Computed values

NbN on nitride planes Al·Al·Al·Al·Al·Al·Al·Al·Al·Al·Al on GaN at −2% strain, In in channel plane 3 by PBE (remark: planes in order from the GaN) -> sheet carrier concentration 29.1 10¹²/cm², average potential barrier height 1.79 eV, buckling of the flattest nitride plane 0.60 Å, depth of the two-dimensional electron gas 5.90 Å, subband spacing 1.15 eV